DFT results

Cu5Ga3 (Cmcm, no. 63) by DFT-r2SCAN => N(EF) 0.18 per eV per atom